Calculated properties

compound	space group	case	method	remark	specific surface energy [J/m²]	expt.
Hg2SeTe	Pmc21	(110) surface, 7.8 Å film	LDA	doubtful: it includes the strain energy of another functional's geometry	0.2	-
RbNaTiF6 (110)	#216	t_film = 9.0 Å	PBEsol	doubtful: it includes the strain energy of another functional's geometry	0.3	-
B1 HfN (001)	-	t_film = 9.0 Å	PBEsol	-	1.8	-
RuIr5 (100)	#12	t_film = 4.4 Å	r2SCAN	doubtful: it includes the strain energy of another functional's geometry	2.5	-
InN (10-10)	-	t_film = 12.4 Å	PET-OMat-S (machine-learned potential)	-	1.2	-
Na2PtH6 (111)	#225	t_film = 12.5 Å	LDA	-	0.2	-
CuPt-ordered Ga0.5Al0.5As (11-20)	-	t_film = 4.0 Å	BLYP	doubtful: it includes the strain energy of another functional's geometry	0.4	-
InAl2N2As (11-20)	#156	t_film = 3.5 Å	LDA	doubtful: it includes the strain energy of another functional's geometry	0.8	-
Li2MnO2 (0001)	#164	t_film = 5.2 Å	SevenNet-l3i5 (machine-learned potential)	-	0.5	-
ordered Mg0.5Zn0.5O (100)	#65	t_film = 15.7 Å	PET-OMat-S (machine-learned potential)	-	2.5	-
HfZrTiN3 (010)	#44	t_film = 6.7 Å	PBEsol	-	1.6	-
Ca2SbCl	P3m1	(11-20) surface, 4.6 Å film	PBEsol	-	0.4	-
ordered NiGe0.5Si0.5 (001)	#11	t_film = 5.7 Å	MACE-MPA-0 (machine-learned potential)	-	1.3	-
PtIrGeSi	Pmn21	(100) surface, 3.6 Å film	PBEsol	-	1.4	-
Al (311)	-	t_film = 6.1 Å	r2SCAN+D3(BJ)	doubtful: it includes the strain energy of another functional's geometry	1.3	Al (fcc, Fm-3m): mean surface energy 1.14 J/m²
BaPtGe	P213	(001) surface, 10.3 Å film	PBE	-	0.8	-
YScAlN3	P3m1	(11-20) surface, 4.7 Å film	PBEsol	doubtful: it includes the strain energy of another functional's geometry	2.6	-
ordered Hf0.5Zr0.5O2 (001)	#4	t_film = 5.3 Å	PET-OMat-S+D3(BJ) (machine-learned potential)	-	2.4	-
full-Heusler LiPd2Ge (110)	-	t_film = 10.6 Å	PBEsol	-	1.0	-
RuSeTe (100)	#31	t_film = 5.9 Å	optB86b-vdW	doubtful: it includes the strain energy of another functional's geometry	1.4	-
NiAgCu2 (010)	#11	t_film = 6.6 Å	MACE-MPA-0 (machine-learned potential)	-	1.2	-
L12 MgAg3 (111)	-	t_film = 7.1 Å	PET-OMAD-S (machine-learned potential)	-	0.9	-
PtAu (11-20)	#166	t_film = 7.0 Å	SevenNet-0 (machine-learned potential)	-	1.4	-
LiCu2Sn (10-10)	#194	t_film = 7.3 Å	PET-MAD-S 1.6 (machine-learned potential)	-	1.5	-
B3AlP2As2 (010)	#8	t_film = 5.1 Å	PET-OMat-S+D3(BJ) (machine-learned potential)	-	1.3	-
TiNiGe2 (100)	#31	t_film = 7.7 Å	r2SCAN+rVV10	doubtful: it includes the strain energy of another functional's geometry	1.4	-
Co2PdNi (110)	#47	t_film = 6.2 Å	PBEsol	-	2.1	-
GeSi3C3Sn (11-20)	#156	t_film = 6.7 Å	revPBE	doubtful: it includes the strain energy of another functional's geometry	0.7	-
beta-GaN (110)	-	t_film = 11.1 Å	PBE	doubtful: it includes the strain energy of another functional's geometry	1.9	-
tetragonal SrTiO3 (100)	-	t_film = 8.3 Å	SevenNet-l3i5 (machine-learned potential)	-	1.0	-
zinc-blende AlAs	F-43m	(110) surface, 22.3 Å film	revTPSS	doubtful: it includes the strain energy of another functional's geometry	0.8	-
TiAl4 (11-20)	#166	t_film = 5.9 Å	PBEsol	doubtful: it includes the strain energy of another functional's geometry	1.3	-